First-principles data

HSE predicts that SrCuF₄ [I4/mcm, #140] has a computed minimum vertical gap between the valence and conduction bands of 5.63 eV and a bandgap calculated with spin–orbit coupling (SOC) of 5.54 eV.
r²SCAN gives Gd₅Ru₂O₁₂ [C2/m, #12] an atomic volume of 14 Å^3/atom.